First-principles data

When the bond-breaking step MoO2F2* → MoOF2* + O* on silicon-precovered molybdenum (110), 10.7 Si nm⁻² (cell cross-section 1.12 nm^2) is calculated with optB88-vdW//rev-vdW-DF2 (remark: the same calculation in rev-vdW-DF2 missed its lab check on clean surfaces' barriers; the barrier may be too high, as the path starts above the reactants' lowest state; the clean surface was searched harder than the layer), the transition-state destabilization relative to the clean surface, both energies referenced to the gas (positive = less stable) is 2.76 eV.

When the reaction Ru(Me-amd)2(CO)2* → Ru(Me-amd)2(CO)* + CO* on Ru(0001) precovered with 23.9 B per nm² (1.59 nm² cell, Me-amd: N,N'-dimethylacetamidinate) is calculated with r²SCAN+rVV10//rev-vdW-DF2 (remark: the same calculation in rev-vdW-DF2 missed its lab check on clean surfaces' barriers; the barrier may be too high, as the path starts above the reactants' lowest state; the surface itself rearranges; the search may have missed a lower arrangement of the layer; the clean surface was searched harder than the layer; it binds differently on the clean surface), the transition-state destabilization relative to the clean surface, both energies referenced to the gas (positive = less stable) is 5.27 eV.

When the reaction IrCp(CO)2* → IrCp(CO)* + CO* on Ir(111) precovered with 5.0 O per nm² (1.61 nm² cell) is calculated with RPBE//rev-vdW-DF2 (remark: it binds differently on the clean surface), the transition-state destabilization relative to the clean surface, both energies referenced to the gas (positive = less stable) is 1.54 eV.